Simulation summary

Compound; Case; Method; Remark; Result
a-InGaZnO4 (6.9 OH/nm²); "surface O atom (bonded to H and Ga, and to Ga of the adsorbate; 0.3 Å below the adsorbate-free surface's top heavy atom) beside the adsorbed product of the step O-H* + O-GaMe2* → (O)2GaMe* + CH4 (earlier: GaMe3 binds at O-H and loses Me as CH4), adsorbed at a surface density of 0.86 × 10¹⁴ per cm²"; r2SCAN ΔSCF on r2SCAN+rVV10 geometries; "its lab check passed, but had no case like this; one small patch, and a learned potential made the glass; the surface is metastable, as it has a lower form; the product may have lower forms"; "O 1s XPS binding energy referred to the vacuum level of the surface before adsorption and calibrated to a single measured peak 537.70 eV; binding energy offset of the oxygen 1s photoemission peak from the substrate's own peak 3.16 eV; ΔBE_initial(O 1s) vs. substrate peak 1.77 eV; final-state relaxation term in BE(O 1s) − BE(substrate O 1s) 1.39 eV"
amorphous SiO2 with a surface OH density of 4.1 nm⁻²; "band of the rock of CH3 bonded to C (mixed with the O-C stretch of CH3 bonded to O; C-C stretch of CH2 bonded to C and Si; the higher in wavenumber of 2 such; one mode per cell) at the reacting site after the step O-H* + Si(nPr)(OMe)3 → O-Si(nPr)(OMe)2* + MeOH, simulation cell of 1.5 nm²"; rev-vdW-DF2; "not checked against measurements; one small patch, and a learned potential made the glass; the product may have lower forms"; out-of-plane IR intensity per cell 3.9 km/mol